DFT results

Q: What does r²SCAN give for a neutral La vacancy in CaLa2Cu4Si4 (Immm) (33-atom cell)?
A: The density of states within about 0.4 eV of the Fermi level is 0.447 states/eV per atom.

Task: estimate the PET-OMat-S (machine-learned potential) result for the neutral Se vacancy (site 1 of 3) in Zn3Se2Te (C222) (24-atom supercell, elemental reference states).
Answer: formation energy 3.22 eV